We ran r2SCAN+rVV10 on Li2MgB4C4 in No. 11 and found that its ΔHf is -0.33 eV per atom.